compound & case & theory & remark & (0/-1) CTL below the CBM [eV] & (0/-1) CTL above the VBM [eV] \\
\hline
oxygen interstitial in low-density a-InGaZnO4 with a density of 4.75 g cm⁻³ & at a site where it rests at charge 0 as a peroxide ion, with O bonded to Ga at 1.90 Å, In at 2.28 Å, and O bonded to Zn at 2.15 Å, In at 2.25 Å, In at 2.26 Å & DD-PBE0 & a learned potential made the glass; not checked against measurements, and a related check on crystals missed; a single hole may be bound too weakly; one site in one model & 1.29 & 2.85 \\